* Ba3Sc2ZrO9 (space group P-3m1): r2SCAN calculated E_gap 0.0 eV
* PbH3BrClF (space group Pnma), at 4 gigapascals: DD-RSH-CAM calculated E_gap 4.4 eV